{"compound": "CNb", "space_group": "No. 225", "system": "N at a vacancy trap on the Nb sublattice, N coordinated to 5 Nb, host C in off-lattice positions", "method": "r2SCAN", "remark": "not checked against measurements", "ZPE-uncorrected E_bind(N_i–vacancy) with attraction taken as positive [eV]": 3.62, "ZPE-corrected binding energy of interstitial nitrogen to the vacancy (positive for attraction) [eV]": 3.68}